At the r2SCAN+rVV10 level, a substrate-free GeO2 film (tetragonal rutile, P42/mnm) with (001) orientation and 10 layers of cations (2×2 slab model with a 78 Å² cross section, 4 H2O added to each of its two faces) (remark: not checked against measurements) shows an average bond length in cation layer 1 from the surface (averaged over both surfaces) of 1.827 angstrom, an average bond length in cation layer 2 from the surface (averaged over both surfaces) of 1.885 angstrom, an average bond length in cation layer 3 from the surface (averaged over both surfaces) of 1.888 angstrom, an average bond length in cation layer 4 from the surface (averaged over both surfaces) of 1.888 angstrom and an average bond length in cation layer 5 from the surface (averaged over both surfaces) of 1.887 angstrom.
According to r2SCAN+rVV10, a free-standing α-PbO2-type (Pbcn) TiO2(110) slab with 4 cation layers (planes indexed using lattice constants 4.5, 5.5, 4.9 Å, after adsorption of 2 HF on each face of the 35 Å² cell) (remark: not checked against measurements) has an average bond length in cation layer 1 from the surface (averaged over both surfaces) of 1.925 angstrom and an average bond length in cation layer 2 from the surface (averaged over both surfaces) of 1.941 angstrom.
According to r2SCAN+rVV10, an unsupported 8-cation-layer Hf0.5Zr0.5O2 (101) slab cleaved from the centrosymmetric orthorhombic Pbcn phase (cations ordered in alternating Hf and Zr planes, 2 H2O added to each face of the 41 Å² surface cell, Miller indices for a 4.9 × 5.7 × 5.2 Å cell) (remark: not checked against measurements; it may have no barrier to the lower form; sensitive to the arrangement of H; only metastable) has a mean cation–anion bond length in cation layer 1 (numbered from the higher-vacuum-level side) of 2.075 angstrom, a mean cation–anion bond length in cation layer 2 (numbered from the higher-vacuum-level side) of 2.117 angstrom, a mean cation–anion bond length in cation layer 3 (numbered from the higher-vacuum-level side) of 2.090 angstrom, a mean cation–anion bond length in cation layer 4 (numbered from the higher-vacuum-level side) of 2.089 angstrom, a mean cation–anion bond length in cation layer 5 (numbered from the higher-vacuum-level side) of 2.090 angstrom and a mean cation–anion bond length in cation layer 6 (numbered from the higher-vacuum-level side) of 2.090 angstrom.